* amorphous oxide of In and Zn in the atomic ratio 2:1, O atom (bonded to 3 In and 1 Zn; 1.65 Å from the defect) at interstitial H (charge -1; as a hydroxyl; nearest metals In at 2.4 Å, In at 2.5 Å, Zn at 2.6 Å, In at 2.7 Å and In at 2.8 Å): DFT-r2SCAN (remark: not checked against measurements; a learned potential made the glass; it may ionize in a larger cell; metals trap two of the electrons, and in HSE06 such forms are almost never as stable as charge +1; includes a lasting rearrangement of the glass; without the cell's charged background, about 0.2 eV higher per unit of positive charge; with the core hole its sign may differ) initial-state O 1s binding-energy shift (relative to its element's mean in the defect-free film) 0.01 eV, initial-state O 1s binding-energy shift (relative to the same atom without the defect) 0.05 eV
* bare Co(0001) surface, ordered monolayer of the alkyne C8H6 (R-C≡CH → RCC* + ½ H2, R = phenyl), 4.76 molecules per nm², 2 per cell: optB88-vdW on rev-vdW-DF2 geometries (remark: not checked against measurements; uncertain by about 0.2 μB) change in the ferromagnetic slab's spin moment on coating -2.0 μB per molecule
* amorphous oxide of Ga and Zn in the atomic ratio 1:5, H atom (neighbours Ga at 1.71 Å (which has 3 O), Zn at 1.83 Å (3 O), Zn at 2.23 Å (4 O); nearest O at 2.40 and 2.59 Å) at an O vacancy holding one H (charge -1; as H on metal; the missing O was bonded to 2 Ga and 1 Zn; nearest metals Ga at 1.4 Å, Ga at 1.6 Å, Zn at 1.7 Å, Zn at 3.2 Å and Zn at 3.3 Å): LAK on r²SCAN geometries (remark: such values missed their lab check, which had only other elements; a learned potential made the glass; it may ionize in a larger cell; metals trap two of the electrons, and in HSE06 such forms are almost never as stable as charge +1) quadrupole coupling C_Q of ²H 0.035 MHz, field-gradient asymmetry η 0.58
* CH2C* dissociation to CHC* and H* on Mo/Si-terminated t-MoSi2(110): harmonic transition-state theory on RPBE//rev-vdW-DF2 (remark: a much lower path may exist) log10 of the forward rate constant in s⁻¹ (200 °C) -3.1, log10 of the forward rate constant in s⁻¹ (300 °C) -0.3, log10 of the forward rate constant in s⁻¹ (400 °C) 1.8, log10 of the backward rate constant in s⁻¹ (300 °C, per site at unit coverages) 6.6
* reaction Rh(acac)(cod)* → Rh(cyclo[CH2CH2CHCHCH2CHCHCH])(acac)* + H* on Rh(211) precovered with 11.2 H per nm², 1.78 nm² cell, acac: acetylacetonate, cod: 1,5-cyclooctadiene: harmonic transition-state theory on optB88-vdW//rev-vdW-DF2 (remark: the same calculation in rev-vdW-DF2 missed its lab check on clean surfaces' barriers; any barrier to entering the layer is left out; may be too fast, as any rise to the separated fragments isn't counted) log10 of the reaction probability per collision from the gas (300 °C, if the layer doesn't block it) 0.0
* cleavage of Si-O in Si(CH2OH)(OH)2-OSiH3 by H3PO4 in water, Si(CH2OH)(OH)2-OSiH3 being a cluster model of either a low-k film or a silane monolayer, 3 further explicit waters, etchant at 1 mol/L, associative path: LC-ωPBE-D3(BJ)/SMD//B3LYP-D4 (remark: this method missed its lab check; the change with temperature is unreliable) log10 of the Eyring rate per bond in s⁻¹ (80 °C, 1 mol/L of etchant) 1.6, log10 of the Eyring rate per bond in s⁻¹ (160 °C, 1 mol/L of etchant) 1.5
* a 6-layer stack of WSe2 in AbA BcB CaC AbA CaC BcB stacking, sites lettered from the bottom, anions in capitals: r²SCAN+rVV10 lattice constant (fixed at the lone layer's) 3.303 Å, electrostatic potential step (vacuum above minus below) -49.2 mV, out-of-plane 2D polarization (positive upward) -0.436 pC/m
* anatase TiO2 with 1 In for Ti and 1 Sb for Ti in 16 formula units, lowest arrangement found, stress-free, space group Pm, the ideal anatase cell's axes a ≤ b, single domain at 0 K and fixed strain: DFT (LDA) (remark: the same calculation in r2SCAN+rVV10 missed its lab check; a very soft mode makes the permittivity uncertain along one axis; functionals disagree on whether it's polar; the cell is polar, so this may be a frozen ferroelectric's response) lowest principal static permittivity 23.7, middle principal static permittivity 49.6, highest principal static permittivity 131
* scission of surface-bound (CH3)2NNH2 into surface-bound N(CH3)2 and NH2 on Ru(0001) predosed with O to 9.8 atoms/nm², 1.02 nm² cell: harmonic transition-state theory on RPBE//rev-vdW-DF2 (remark: any barrier to entering the layer is left out; may be too fast, as any rise to the separated fragments isn't counted) log10 of the reaction probability per collision from the gas (300 °C, if the layer doesn't block it) -7.3
* the reaction Cu(hfac)(cod)(g) + 3 Al(CH3)3(g) → CuAl2(s) + Al(hfac)(CH3)2(g) + cod(g) + 7/8 CH3CCH(g) + 35/8 CH4(g), cod: 1,5-cyclooctadiene, hfac: hexafluoroacetylacetonate: r²SCAN+rVV10//rev-vdW-DF2 (remark: this method missed its lab check, putting depositions too far uphill) electronic reaction energy -2.92 eV, reaction free energy with each gas at 1 bar (200 °C) -4.26 eV, reaction free energy with each gas at 1 bar (300 °C) -4.54 eV, reaction free energy with each gas at 1 bar (400 °C) -4.81 eV
* baddeleyite-type HfO2, Ti-for-Hf substitution neighboring a Zr-for-Hf substitution, charge -1, spin 1/2, about C1 symmetry, nucleus: Zr with 7 O at 2.03 to 2.29 Å, part of the defect, 3.85 Å from the atom with the most spin: r²SCAN on HSE06 geometries (remark: hardly checked against measurements for such a metal; the isotropic part is numerically unsure by about 3 MHz; the isotropic part lacks core polarization; in a test radical the isotropic part was over 25% off the all-electron value) isotropic ⁹¹Zr hyperfine coupling a 0.76 MHz
* amorphous indium gallium zinc oxide with an atomic ratio of In:Ga:Zn = 1:1:4, Zn atom (bonded to 4 O; 3.82 Å from the defect) at an O vacancy with one H 3.8 Å away (charge -1; as H on metal; the missing O was bonded to 1 In, 1 Ga and 2 Zn; the metals nearest to the vacant site are Zn at 1.6 Å, In at 1.6 Å, Zn at 2.1 Å, Zn at 2.4 Å and Ga at 2.9 Å): HSE06 on r²SCAN geometries (remark: such values missed their lab check; a learned potential made the glass; it may ionize in a larger cell; metals trap two of the electrons, and in HSE06 such forms are almost never as stable as charge +1) quadrupole coupling C_Q of ⁶⁷Zn -15.7 MHz